DFT results

Calculations on a free-standing 3.16 nm thick (010) film of HfSi2 (Cmcm) (21 atomic layers, both faces Si-terminated and cut 2.10 Å above the next Hf layer, 300 K, current along [001], by projection on atomic spheres) with r²SCAN yield a share of the ballistic conductance carried by surface states (over 75% of their weight within 5 Å of the surface) of 36 %.